{"compound": "nickel vanadium oxide (NiVO4)", "space_group": "C2/m, No. 12", "system": "uniaxially strained by -1.5% along [010]", "method": "DFT-r2SCAN", "density of states within about 0.4 eV of the Fermi energy [states/eV per atom]": 0.190, "spin polarization near EF [%]": 91.21, "largest single-site spin moment (m_max) [μ_B]": 0.908, "E_strained − E_unstrained [meV atom⁻¹]": 1.351, "uniaxial stress (tension positive) [GPa]": -3.331}
{"compound": "magnesium copper oxide (Mg7CuO8)", "space_group": "R-3m, No. 166", "method": "DFT-PBEsol", "density of states within about 0.4 eV of the Fermi energy [states/eV per atom]": 0.167, "spin polarization near EF [%]": -92.89, "largest single-site spin moment (m_max) [μ_B]": 0.609}
{"compound": "CaCoNiSi2", "space_group": "Imma", "method": "DFT-r2SCAN", "density of states within about 0.4 eV of the Fermi energy [states/eV per atom]": 0.561, "energy difference ΔE with respect to the I-4m2 ordered configuration [meV atom⁻¹]": -11.92}
{"compound": "Cr-Mo-Au compound Cr2MoAu12", "space_group": "I4/m, No. 87", "method": "DFT (LDA)", "density of states within about 0.4 eV of the Fermi energy [states/eV per atom]": 0.608, "spin polarization near EF [%]": 46.15, "largest single-site spin moment (m_max) [μ_B]": 3.500}
{"compound": "Mg-Y-Lu-Co compound Mg3Y2Lu2Co2", "space_group": "C2/m, No. 12", "system": "ordered C2/m structure with 75% unlike-atom pairs", "method": "r2SCAN+rVV10", "density of states within about 0.4 eV of the Fermi energy [states/eV per atom]": 0.816}
{"compound": "ordered TiNiGe0.25Si0.75", "space_group": "Pm, No. 6", "system": "uniaxially strained by +0.5% along [100]", "method": "DFT-PBEsol", "density of states within about 0.4 eV of the Fermi energy [states/eV per atom]": 0.535, "E_strained − E_unstrained [meV atom⁻¹]": 0.206, "uniaxial stress (tension positive) [GPa]": 1.124}
{"compound": "barium yttrium carbide (Ba5YC6)", "space_group": "C2/m, No. 12", "system": "uniaxially strained by +0.75% along [010]", "method": "optB88-vdW", "density of states within about 0.4 eV of the Fermi energy [states/eV per atom]": 1.100}
{"compound": "Nb2WHfO8", "space_group": "Cmmm", "method": "r2SCAN+D3(BJ)", "density of states within about 0.4 eV of the Fermi energy [states/eV per atom]": 0.406}
{"compound": "cadmium chromium selenide (CdCr2Se4)", "space_group": "Fd-3m, No. 227", "system": "constrained to the CdCr2S4 lattice", "method": "DFT-PBEsol", "density of states within about 0.4 eV of the Fermi energy [states/eV per atom]": 0.211, "spin polarization near EF [%]": 69.40, "largest single-site spin moment (m_max) [μ_B]": 2.813}
{"compound": "zirconium chromium selenide (Zr3CrSe8)", "space_group": "P-3m1, No. 164", "method": "DFT (LDA)", "density of states within about 0.4 eV of the Fermi energy [states/eV per atom]": 0.366, "spin polarization near EF [%]": 49.41, "largest single-site spin moment (m_max) [μ_B]": 2.820}
{"compound": "Nb-Ag-Au compound Nb16AgAu", "space_group": "C2/m, No. 12", "method": "DFT-r2SCAN", "density of states within about 0.4 eV of the Fermi energy [states/eV per atom]": 0.912}
{"compound": "zirconium tungsten titanium carbide (Zr2W3TiC6)", "space_group": "P4mm, No. 99", "system": "-1% (100) biaxial strain", "method": "vdW-DF", "density of states within about 0.4 eV of the Fermi energy [states/eV per atom]": 0.400}
{"compound": "Ta7Ag6", "space_group": "R-3m", "method": "DFT-PBEsol", "density of states within about 0.4 eV of the Fermi energy [states/eV per atom]": 0.822}
{"compound": "Ti4CoNi3", "space_group": "P-1", "system": "P-1 order with 50% unlike pairs", "method": "DFT-HSE06", "density of states within about 0.4 eV of the Fermi energy [states/eV per atom]": 0.489}
{"compound": "Ta-Nb compound TaNb11", "space_group": "Immm, No. 71", "system": "-0.5% (010) biaxial strain", "method": "DFT-PBEsol", "density of states within about 0.4 eV of the Fermi energy [states/eV per atom]": 1.402, "E_strained − E_unstrained [meV atom⁻¹]": 0.558, "average in-plane stress (tensile positive) [GPa]": -0.734}
{"compound": "ordered Hf0.5Ti0.5VGe", "space_group": "I4mm, No. 107", "method": "DFT (LDA)", "density of states within about 0.4 eV of the Fermi energy [states/eV per atom]": 0.654}
{"compound": "IrIn2", "space_group": "Fddd", "system": "+3% biaxial strain in the (001) plane", "method": "r2SCAN+SOC", "density of states within about 0.4 eV of the Fermi energy [states/eV per atom]": 0.555}
{"compound": "niobium tin platinum sulfide (NbSn2PtS8)", "space_group": "P2/m, No. 10", "method": "rev-vdW-DF2", "density of states within about 0.4 eV of the Fermi energy [states/eV per atom]": 0.254}
{"compound": "hafnium tantalum aluminum carbide (Hf3TaAl2C2)", "space_group": "P-6m2, No. 187", "method": "DFT-HSE06", "density of states within about 0.4 eV of the Fermi energy [states/eV per atom]": 0.237}
{"compound": "Ti-Fe-In compound TiFe2In", "space_group": "P4/mmm, No. 123", "system": "↑↓↑↓ spin order", "method": "DFT (LDA)", "density of states within about 0.4 eV of the Fermi energy [states/eV per atom]": 1.245, "largest single-site spin moment (m_max) [μ_B]": 0.392}
{"compound": "strontium yttrium sulfide (SrY2S3)", "space_group": "P-3m1, No. 164", "system": "ordered P3m1 structure with 17% unlike-atom pairs", "method": "WC", "remark": "doubtful: a label or description may not fit the structure that was computed", "density of states within about 0.4 eV of the Fermi energy [states/eV per atom]": 0.333}
{"compound": "Sr-Pd-Pt-Al compound Sr2PdPt5Al4", "space_group": "Cmmm, No. 65", "method": "HSEsol", "remark": "doubtful", "density of states within about 0.4 eV of the Fermi energy [states/eV per atom]": 0.198}
{"compound": "Nb3Co4Ge2Si2", "space_group": "Immm, No. 71", "method": "DFT-r2SCAN", "density of states within about 0.4 eV of the Fermi energy [states/eV per atom]": 0.560, "G_Hill [GPa]": 119.8, "Hill-averaged Young's modulus [GPa]": 303.6, "ν_VRH": 0.268, "polycrystalline P-wave velocity [km/s]": 6.815, "S-wave velocity of the polycrystalline material [km/s]": 3.838}
{"compound": "Sb2CrO2S3", "space_group": "I4/mmm, No. 139", "system": "AFM stacking of FM (001) layers", "method": "HISS", "density of states within about 0.4 eV of the Fermi energy [states/eV per atom]": 0.198, "largest single-site spin moment (m_max) [μ_B]": 2.875}